* PbHg3S2Te2 [Amm2]: DFT (PBEsol) lowest optical phonon at the zone centre (negative if imaginary) 11.49 cm⁻¹
* SrMnRhP2 [I-4m2]: DFT (PBEsol) lowest optical phonon at the zone centre (negative if imaginary) 110.2 cm⁻¹
* ZrTiPd [P4/nmm], +0.8% biaxial strain in the (001) plane: DFT (PBEsol) lowest optical phonon at the zone centre (negative if imaginary) 88.30 cm⁻¹
* MgHg5Se4Te2 [P3m1], cell parameters taken from MgCd5Se4Te2: r2SCAN meta-GGA lowest optical phonon at the zone centre (negative if imaginary) 13.57 cm⁻¹
* Co2NiAl [P4/mmm], at 3 GPa: EAM (force field) (remark: doubtful: it relaxed to a cell whose proportions differ from the given one's by over 8%) lowest optical phonon at the zone centre (negative if imaginary) 186.7 cm⁻¹
* CuAuSn [I4/mmm], uniaxial strain ε = +1.5% along [110]: r2SCAN meta-GGA lowest optical phonon at the zone centre (negative if imaginary) 23.47 cm⁻¹
* Li2LaAlO4 [I-42m], biaxially strained by +1.6% in the (110) plane: r2SCAN meta-GGA lowest optical phonon at the zone centre (negative if imaginary) 166.1 cm⁻¹, mean electronic relative permittivity 3.524, long-wavelength refractive index (mean over directions) 1.877
* ordered WSi0.75Ge1.25 [Imm2], at 15 GPa: r2SCAN meta-GGA lowest optical phonon at the zone centre (negative if imaginary) 138.7 cm⁻¹
* InGa4BAs6 [P3m1]: GFN1-xTB (tight binding) lowest optical phonon at the zone centre (negative if imaginary) 14.36 cm⁻¹
* 1T-VS2 [P-3m1], +2.4% uniaxial strain along [11-20]: HSE06+D3(BJ) lowest optical phonon at the zone centre (negative if imaginary) 192.9 cm⁻¹
* Co3GeAl2 [P4/mmm]: MACE-MPA-0 (machine-learned potential) lowest optical phonon at the zone centre (negative if imaginary) 129.8 cm⁻¹
* Mo2CoB2 [Immm], biaxially strained by -0.5% in the (001) plane: DFT (PBEsol) lowest optical phonon at the zone centre (negative if imaginary) 227.2 cm⁻¹